Simulation summary

With HSE06 with spin–orbit coupling, we obtain for the In0.5Al0.3125Ga0.1875As/GaAs0.5Sb0.5 interface on InP(001) a CBO (GaAs0.5Sb0.5 relative to In0.5Al0.3125Ga0.1875As) of 0.194 eV, a VBO (In0.5Al0.3125Ga0.1875As relative to GaAs0.5Sb0.5) of -0.567 eV, a theoretical E_g(In0.5Al0.3125Ga0.1875As) of 1.11 eV and a theoretical E_g(GaAs0.5Sb0.5) of 0.741 eV.
With HSE06 with spin–orbit coupling, we obtain for the In0.25Ga0.75As0.4375P0.5625/In0.5Ga0.5As0.1875P0.8125 interface on GaAs(001) a CBO (In0.5Ga0.5As0.1875P0.8125 relative to In0.25Ga0.75As0.4375P0.5625) of -0.000684 eV, a VBO (In0.25Ga0.75As0.4375P0.5625 relative to In0.5Ga0.5As0.1875P0.8125) of 0.0966 eV, a theoretical E_g(In0.25Ga0.75As0.4375P0.5625) of 1.60 eV and a theoretical E_g(In0.5Ga0.5As0.1875P0.8125) of 1.69 eV.